BClN$_2$Sr$_2$ (Pnma) was studied in r2SCAN, where its phonon contribution to the Helmholtz free energy (T = 50 K) equals 67 meV/atom, its phonon contribution to the Helmholtz free energy (T = 100 K) equals 64 meV/atom, its phonon contribution to the Helmholtz free energy (T = 200 K) equals 49 meV/atom, its phonon contribution to the Helmholtz free energy (T = 298 K) equals 27 meV/atom, its phonon contribution to the Helmholtz free energy (T = 600 K) equals -81 meV/atom and its phonon contribution to the Helmholtz free energy (T = 1000 K) equals -277 meV/atom.